First-principles data

With DFT-PBEsol, we obtain for YIn3Sc4Te4 (I4mm) (remark: doubtful: the cell and its end members may not have kept one structure) an enthalpy of mixing ΔH_mix from the P4/nmm end members YScTe and InScTe of 57.92 meV per atom.